Computed values

r²SCAN and HSE06 gives tetragonal SrCaCu<sub>2</sub>F<sub>8</sub> in I-4, No. 82 a high-frequency relative permittivity of 2.24, a lattice contribution to the static dielectric constant of 5.97, an optical refractive index of 1.50, an optical birefringence of 0.049, a R (below E<sub>g</sub>) of 0.040 and an electronic polarizability volume of 11.3 Å³ per formula unit.